Calculated properties

According to rVV10, C$_{5}$H$_{10}$N$_{2}$Se$_{2}$ in C2/c (remark: without LO-TO splitting) has a highest phonon wavenumber at q = 0 (without LO–TO splitting) of 3056 cm^-1. According to SevenNet-l3i5+D3(BJ) (machine-learned potential), Sr2PdH4 in I4/mmm (remark: without LO-TO splitting) has a highest phonon wavenumber at q = 0 (without LO–TO splitting) of 1724 cm^-1. According to rev-vdW-DF2, Sn$_{2}$GeS$_{6}$ in P$\bar{3}$m1 (remark: without LO-TO splitting) has a highest phonon wavenumber at q = 0 (without LO–TO splitting) of 360 cm^-1. At the PET-OMAD-S (machine-learned potential) level, BeHgGeSe$_{4}$ in I$\bar{4}$ (remark: without LO-TO splitting) shows a highest phonon wavenumber at q = 0 (without LO–TO splitting) of 489 cm^-1. At the PET-OMAD-S+D3(BJ) (machine-learned potential) level, C$_{2}$H$_{8}$IN in C2/m (remark: without LO-TO splitting) shows a highest phonon wavenumber at q = 0 (without LO–TO splitting) of 3037 cm^-1. According to r2SCAN, KNCO in R3m (remark: without LO-TO splitting) has a highest phonon wavenumber at q = 0 (without LO–TO splitting) of 2234 cm^-1. According to PBEsol+D3, LiIBr2 in R-3m, rhombohedral (remark: without LO-TO splitting) has a highest phonon wavenumber at q = 0 (without LO–TO splitting) of 281 cm^-1. According to MACE-MPA-0 (machine-learned potential), Ge6SSeTe4 in P-3m1, trigonal (remark: without LO-TO splitting) has a highest phonon wavenumber at q = 0 (without LO–TO splitting) of 193 cm^-1.